[r2SCAN] Ru in P6_3/mmc, No. 194, freestanding 1.71-nm-thick (0001)-oriented thin film, 8-atomic-layer slab, ordered O adsorption on the top side at a coverage of 7.9 × 10¹⁴ atoms/cm²: DOS(E_F) normalised by the number of atoms in the conductor = 0.886 states/(eV atom)
[PBEsol on rescaled r2SCAN geometries] PtAl in P213, free-standing 1.2 nm diameter [100] nanowire, 38 atoms per repeat, as Al19Pt19: N(E_F) = 0.417 states/(eV atom)
[RPBE on rescaled r2SCAN geometries] Cu in Fm-3m, No. 225, freestanding 1.24-nm-thick (111)-oriented thin film, 6-layer slab: N(E_F) = 0.325 states/(eV atom)
[PBEsol on rescaled r2SCAN geometries] NiAl in Pm-3m, free-standing 2.14 nm diameter [100] nanowire, 88 atoms per repeat, as Al44Ni44: N(E_F) = 0.469 states/(eV atom)
[LDA on PBEsol geometries] Rh in Fm-3m, No. 225, randomly distributed substitutional Al on Rh sites, c = 5.8/100 per lattice site: N(E_F) = 1.2 states/(eV atom)
[r2SCAN on PBEsol geometries] Al3Ti in I4/mmm, randomly placed Ti atoms on Al sites, D022 structure, 6.2 per 100 lattice sites, or 8% of the Al sites: N(E_F) = 0.53 states/(eV atom)
[LDA on PBEsol geometries] Al2Cu in I4/mcm, No. 140, randomly distributed Cu vacancies, concentration 9% on the copper sublattice, 2.9 per 100 sites overall: N(E_F) = 0.35 states/(eV atom)
[LDA on PBEsol geometries] AlTi in P4/mmm, No. 123, random distribution of interstitial oxygen, c = 2.9/100 per lattice site: N(E_F) = 0.85 states/(eV atom)